Computed values

amorphous TiO2 surface bearing 4.1 OH groups per nm², tricarbonyl(cycloheptatriene)molybdenum adsorbed, 1.46 nm² supercell by rev-vdW-DF2//r²SCAN+rVV10 (remark: not checked against measurements; one patch of a glass that a learned potential made) → molecular adsorption energy (negative if bound) -0.88 eV
bare Mo(110), MoCl5 adsorbed on a full inhibitor layer of 1-octanethiol (bound by OctSH → C8H17S* + ½ H2; 5.9 per nm²), less one molecule per cell,, 1.54 nm² cell by r²SCAN+rVV10 (remark: not checked against measurements; it binds more strongly between the inhibitors; the adsorbed precursor is ionized, so this holds only at about one per cell; the reference layer relaxed to a lower form) → molecular adsorption energy (negative if bound) -1.57 eV
amorphous SiO2 with 4.1 OH per nm², tris(dimethylamino)silane adsorbed on a full inhibitor layer of (dimethylamino)trimethylsilane (bound by SiMe3(NMe2) + H* → SiC3H9* + C2H7N; 2.8 per nm²), 1.45 nm² cell by optB88-vdW//r²SCAN+rVV10 (remark: not checked against measurements; one patch of a glass that a learned potential made; the slab has a lower form) → molecular adsorption energy (negative if bound) -0.85 eV
OH-covered Cu2O(100) (5.6 bridging OH per nm²), a model for native Cu oxide, bis(ethylcyclopentadienyl)ruthenium adsorbed on a full inhibitor layer of aniline (bound by aniline + OH* → C6H6N* + H2O; 4.2 per nm²), 1.43 nm² supercell by optB88-vdW//r²SCAN+rVV10 (remark: not checked against measurements) → molecular adsorption energy (negative if bound) -0.92 eV
clean (0001) facet of Ru, RuO4 adsorbed on a full inhibitor layer of pivalic acid (bound by tBuCOOH → C5H9O2* + ½ H2; 3.8 per nm²), 1.57 nm² supercell by optB88-vdW//r²SCAN+rVV10 (remark: not checked against measurements; its electronic state is in doubt; the inhibitors move aside, over an unknown barrier) → molecular adsorption energy (negative if bound) -4.17 eV
amorphous HfO2 surface bearing 6.7 OH groups per nm², HfCl4 adsorbed on a full inhibitor layer of butylphosphonic acid (bound by BuPO3H2 + OH* → PC4H10O3* + H2O; 3.3 per nm²), less one molecule per cell,, 1.19 nm² supercell by HSE06-D3(BJ)//r²SCAN+rVV10 (remark: not checked against measurements; includes a rearrangement of the surface; one patch of a glass that a learned potential made) → molecular adsorption energy (negative if bound) -1.96 eV
clean (110) facet of W, bis(ethylbenzene)molybdenum adsorbed on a full inhibitor layer of bis(dimethylamino)dimethylsilane (bound by SiMe2(NMe2)2 → SiC4H12N* + C2H6N*; 1.3 per nm²), 1.48 nm² supercell by rev-vdW-DF2//r²SCAN+rVV10 (remark: not checked against measurements; a structure isn't fully relaxed) → molecular adsorption energy (negative if bound) -0.68 eV
bare TiN(100) surface, TiCl4 adsorbed on a full inhibitor layer of acetic acid (bound by AcOH → C2H3O2* + ½ H2; 5.6 per nm²), 1.78 nm² supercell by optB88-vdW//r²SCAN+rVV10 (remark: not checked against measurements; the adsorbed precursor is ionized, so this holds only at about one per cell) → molecular adsorption energy (negative if bound) -0.75 eV
hydroxylated monoclinic ZrO2(-111), with 4.5 bridging OH per nm², tetrakis(dimethylamido)hafnium adsorbed on a full inhibitor layer of aniline (bound by aniline + OH* → C6H6N* + H2O; 2.3 per nm²), 1.33 nm² cell by ωB97M-V//r²SCAN+rVV10 (remark: not checked against measurements; it binds more strongly between the inhibitors) → molecular adsorption energy (negative if bound) -1.08 eV
clean (111) facet of Cu, tricarbonyl(trimethylenemethane)ruthenium adsorbed on a full inhibitor layer of hexanethiol (bound by HexSH → C6H13S* + ½ H2; 6.1 per nm²), 1.48 nm² supercell by rev-vdW-DF2//r²SCAN+rVV10 (remark: not checked against measurements) → molecular adsorption energy (negative if bound) -0.23 eV
amorphous Al2O3 surface bearing 7.2 OH groups per nm², MoF6 adsorbed on a full inhibitor layer of (dimethylamino)trimethylsilane (bound by SiMe3(NMe2) + H* → SiC3H9* + C2H7N; 2.7 per nm²), less one molecule per cell,, 1.11 nm² supercell by HSE06-D3(BJ)//r²SCAN+rVV10 (remark: not checked against measurements; one patch of a glass that a learned potential made; the slab has a lower form) → molecular adsorption energy (negative if bound) -0.92 eV
amorphous Si3N4 with 4.3 NH2 and 4.3 NH per nm², BCl3 adsorbed, 1.16 nm² cell by rev-vdW-DF2//r²SCAN+rVV10 (remark: not checked against measurements; includes a surface proton's move; one patch of a glass that a learned potential made; the slab has a lower form) → molecular adsorption energy (negative if bound) -1.74 eV
amorphous WO3 with 4.1 OH/nm² (model of the native oxide on W), (1-ethyl-1,4-cyclohexadiene)(ethylbenzene)ruthenium adsorbed, 1.46 nm² supercell by r²SCAN+rVV10 (remark: not checked against measurements; an electron probably moves on adsorption; crowded by its periodic images; may be too low, as electrons probably enter the slab's coarsely sampled conduction band; one patch of a glass that a learned potential made; the adsorbed molecule is an ion) → molecular adsorption energy (negative if bound) -1.23 eV
amorphous Si2N2O substrate exposing 1.7 NH2, 3.4 OH and 3.4 NH sites per square nanometer, aniline adsorbed, 1.18 nm² supercell by HSE06-D3(BJ)//r²SCAN+rVV10 (remark: not checked against measurements; one patch of a glass that a learned potential made; the slab has a lower form) → molecular adsorption energy (negative if bound) -0.91 eV
AlN(0001) slab in which three of every four top aluminum atoms carry NH2 and the fourth carries NH3, bis(cyclopentadienyl)dimethylhafnium adsorbed, 1.00 nm² supercell by HSE06-D3(BJ)//r²SCAN+rVV10 (remark: not checked against measurements; the polar slab has an unscreened field) → molecular adsorption energy (negative if bound) -0.74 eV